Computed values

Q: What does transition-state theory on optB88-vdW//r²SCAN+rVV10 give for the reaction Hf(NMe2)4 → Hf(NMe2)3* + NMe2* (Hf(NMe2)4 = tetrakis(dimethylamido)hafnium) at a full inhibitor layer of butanethiol (bound by BuSH → C4H9S* + ½ H2; 6.5 per nm²), less one molecule per cell, on pristine NiAl(110) (0.92 nm² periodic slab, gas held at 10 Pa) (remark: not checked against measurements; a lower path may exist; a product has no bond to the surface, and might desorb; a surface atom is drawn up, over an unknown barrier; an inhibitor lifts off the surface, over an unknown barrier; an unconfirmed saddle; includes a rearrangement of the surface; the inhibitors move aside, over an unknown barrier; the product can fall back, so it assumes a further step that takes 1 s; the reference layer relaxed to a lower form; with estimated vibrations)?
A: The log10(r_net / s⁻¹) per site at 150 °C, competing reactions neglected is -30.2, the log10(r_net / s⁻¹) per site at 250 °C, competing reactions neglected is -28.2 and the log10(r_net / s⁻¹) per site at 350 °C, competing reactions neglected is -26.8.

Task: estimate the transition-state theory on optB88-vdW//r²SCAN+rVV10 result for the reaction [C4H9S]* + MoO2Cl2 → Cl* + [C4H9S]MoO2Cl* at a full inhibitor layer of butanethiol (bound by BuSH + OH* → C4H9S* + H2O; 3.8 per nm²), less one molecule per cell, on hydroxylated monoclinic HfO₂(1̄11) surface with 2.3 terminal and 2.3 bridging OH groups per nm² (1.31 nm² periodic slab, gas held at 10 Pa) (remark: not checked against measurements; from a constrained structure, not a true saddle; in the adsorbed product the ligand only bridges to the surface; with estimated vibrations).
Answer: log10 of the backward rate constant (s⁻¹) at 400 °C 7.6

Q: What does transition-state theory on optB88-vdW//r²SCAN+rVV10 give for the reaction TiI4 → TiI3* + I* at a full inhibitor layer of aniline (bound by aniline → C6H6N* + ½ H2; 1.9 per nm²), less one molecule per cell, on bare Ru(0001) (1.57 nm² cell, gas at 10 Pa) (remark: not checked against measurements; an unconfirmed saddle; other bonds change too; with estimated vibrations)?
A: The log10 of the backward rate constant (s⁻¹) at 400 °C is 12.2 and the log10 of the reactive sticking coefficient at 400 °C is 0.0.

Q: What does optB88-vdW//r²SCAN+rVV10 give for the reaction MoOF4 → MoOF3* + F* at a full inhibitor layer of butanethiol (bound by BuSH → C4H9S* + ½ H2; 6.1 per nm²) on clean W(110) (A = 1.48 nm² per cell) (remark: not checked against measurements)?
A: The final-state energy with products adsorbed, relative to reactants at infinite separation is -1.85 eV.

Q: What does transition-state theory on rev-vdW-DF2//r²SCAN+rVV10 give for MoCl5 adsorbed on a full inhibitor layer of butylphosphonic acid (bound by BuPO3H2 → PC4H10O3* + H*; 2.8 per nm²) on native cobalt oxide, modelled as wurtzite CoO(0001) with 5.7 bridging OH/nm² (A = 1.40 nm² per cell) (remark: not checked against measurements; this method nearly closes the oxide's gap; with estimated vibrations)?
A: The Arrhenius Ea for molecular desorption at 400 °C is 1.60 eV, the log10 of the first-order rate constant for molecular desorption in s⁻¹ at 250 °C is 2.0, the log10 of the first-order rate constant for molecular desorption in s⁻¹ at 400 °C is 5.5 and the log10 of the first-order rate constant for molecular desorption in s⁻¹ at 550 °C is 7.7.

Task: estimate the transition-state theory on HSE06-D3(BJ)//r²SCAN+rVV10 result for tetrakis(dimethylamido)hafnium adsorbed on a full inhibitor layer of 1,2-ethanedithiol (bound by ethanedithiol + NH2* → C2H5S2* + NH3; 3.4 per nm²) on amorphous Si₃N₄ with surface densities of 4.3 NH₂ and 4.3 NH per nm² (A = 1.16 nm² per cell) (remark: not checked against measurements; one patch of a glass that a learned potential made; the reference layer relaxed to a lower form; the slab has a lower form; with estimated vibrations).
Answer: Arrhenius Ea for molecular desorption at 250 °C 0.82 eV, log10 of the first-order rate constant for molecular desorption in s⁻¹ at 150 °C 10.2 and log10 of the first-order rate constant for molecular desorption in s⁻¹ at 250 °C 12.1

Task: estimate the transition-state theory on optB88-vdW//r²SCAN+rVV10 result for the reaction [C6H6N]* + GaCl3 → Cl* + [C6H6N]GaCl2 at a full inhibitor layer of aniline (bound by aniline → C6H6N* + ½ H2; 4.5 per nm²) on pristine TiN(100) (1.78 nm² periodic slab, gas held at 10 Pa) (remark: not checked against measurements; an unconfirmed saddle; its electronic state is in doubt; with estimated vibrations).
Answer: Ea(from adsorbed state, 250 °C) in the Arrhenius rate law 1.63 eV and lg(k/s⁻¹) for the reaction starting from the adsorbed state, 250 °C -2.6

Q: What does transition-state theory on optB88-vdW//r²SCAN+rVV10 give for HfCl4 adsorbed on a full inhibitor layer of octylphosphonic acid (bound by OctPO3H2 → PC8H18O3* + ½ H2; 5.4 per nm²) on clean Cu(111) (A = 1.48 nm² per cell) (remark: not checked against measurements; with estimated vibrations)?
A: The log10 of the first-order rate constant for molecular desorption in s⁻¹ at 150 °C is 12.5.

Q: What does transition-state theory on r²SCAN+rVV10 give for the reaction O-H* + Al(iBu)3 → O-Al(iBu)2* + isobutane (Al(iBu)3 = triisobutylaluminium) at a full inhibitor layer of (dimethylamino)trimethylsilane (bound by SiMe3(NMe2) + H* → SiC3H9* + C2H7N; 2.8 per nm²) on a-SiO₂ (4.1 OH/nm²) (1.45 nm² periodic slab, gas held at 10 Pa) (remark: not checked against measurements; one patch of a glass that a learned potential made; the slab has a lower form; with estimated vibrations)?
A: The log10(r_net / s⁻¹) per site at 150 °C, competing reactions neglected is -15.4, the log10(r_net / s⁻¹) per site at 250 °C, competing reactions neglected is -13.2 and the log10(r_net / s⁻¹) per site at 350 °C, competing reactions neglected is -11.7.

Q: What does r²SCAN+rVV10 give for the reaction MoO2(acac)* + H2 → MoHO2* + Hacac on hydroxylated monoclinic ZrO2(-111), with 4.5 bridging OH per nm², carrying the product of O-H* + MoO2(acac)2 → O-MoO2(acac)* + Hacac (A = 1.33 nm² per cell)?
A: The QTAIM charge of the reacting Mo atom at the transition state is 2.69 e.

Q: What does transition-state theory on rev-vdW-DF2//r²SCAN+rVV10 give for H2 adsorbed on a full inhibitor layer of 2,2,6,6-tetramethyl-3,5-heptanedione (enol) (bound by Hthd → C11H19O2* + ½ H2; 1.3 per nm²) on bare Mo(110) (1.54 nm² cell, gas at 10 Pa) (remark: r2SCAN+rVV10 missed its lab check on layers' densities and losses; a bond of the adsorbed molecule is much longer than in the gas)?
A: The log₁₀ of the equilibrium fractional surface coverage of the undissociated molecule at 250 °C, reactions excluded is -6.2.

Q: What does transition-state theory on HSE06-D3(BJ)//r²SCAN+rVV10 give for H2 adsorbed on amorphous WO3 with 4.1 OH per nm² (a model of tungsten's native oxide), carrying the product of Mo(C6H6)2 → Mo(C6H6)* + C6H6 (A = 1.46 nm² per cell) (remark: not checked against measurements; one patch of a glass that a learned potential made; the precursor's own reaction is doubtful)?
A: The log10 of the first-order rate constant for molecular desorption in s⁻¹ at 150 °C is 12.9, the log10 of the first-order rate constant for molecular desorption in s⁻¹ at 250 °C is 12.9, the log10 of the first-order rate constant for molecular desorption in s⁻¹ at 350 °C is 13.0 and the log10 of the first-order rate constant for molecular desorption in s⁻¹ at 450 °C is 13.0.

Task: estimate the transition-state theory on optB88-vdW//r²SCAN+rVV10 result for the reaction Ge-H* + MoOCl4 → Ge-MoOCl3* + HCl on Ge(100) (2×1) reconstructed surface with every dimer atom capped by one H (1.28 nm² periodic slab, gas held at 10 Pa) (remark: r2SCAN+rVV10 missed its lab check on sticking probabilities; an electron probably moves on adsorption; the path was followed in a higher electronic state; with estimated vibrations).
Answer: lg(k/s⁻¹) for the reaction starting from the adsorbed state, 250 °C 2.7

Q: What does r²SCAN+rVV10 give for tricarbonyl(cycloheptatriene)molybdenum adsorbed on bare Co(0001) (0.84 nm² cell)?
A: The energy change on adsorption of the intact molecule (negative if bound) is -2.88 eV.

Task: estimate the transition-state theory on r²SCAN+rVV10 result for the reaction Si-H* + Si3H8 → Si-SiH2(SiH3)* + SiH4 on (110)-oriented silicon terminated with one hydrogen per topmost surface atom (1.25 nm² periodic slab, gas held at 10 Pa) (remark: this method missed its lab check on sticking probabilities; with estimated vibrations).
Answer: log10(r_net / s⁻¹) per site at 150 °C, competing reactions neglected -25.7, log10(r_net / s⁻¹) per site at 250 °C, competing reactions neglected -20.9, log10(r_net / s⁻¹) per site at 350 °C, competing reactions neglected -17.6 and log10(r_net / s⁻¹) per site at 450 °C, competing reactions neglected -15.2

Q: What does HSE06-D3(BJ)//r²SCAN+rVV10 give for the reaction SiHCl3 → SiHCl2* + Cl* (with one of the surface's OH pulled off it and onto the Si, so that the unit has no bond to the surface) on amorphous Al2O3 with 7.2 OH per nm² (1.11 nm² cell) (remark: not checked against measurements; a product has no bond to the surface, and might desorb; one patch of a glass that a learned potential made; other bonds change too; the slab has a lower form)?
A: The final-state energy with products adsorbed, relative to reactants at infinite separation is -1.31 eV.